Computed values

When a vanadium atom occupying an In lattice site in bixbyite indium sesquioxide in #206 (6-coordinate In site, mean In–O bond length 2.19 Å, spin-only moments 1 μB (charge +1) and 2 μB (charge 0)) is calculated with HISS (remark: the carrier changes its orbital on the way; the host also self-traps holes; such barriers missed their lab check, and real ones can be far lower), the Marcus capture barrier (hole capture at charge 0) is 0.24 eV.

We ran DD-r²SCAN on a Si monovacancy (V_Si) in alpha-quartz silicon dioxide (total magnetization (μB): 0 for q = -2, 1 for q = -3) (remark: a lower electronic state was found; an unsure charge correction; other motions may carry the capture; one vibration describes it poorly; such barriers missed their lab check, and real ones can be far lower) and found that its Marcus capture barrier (hole capture at charge -3) is 0.20 eV.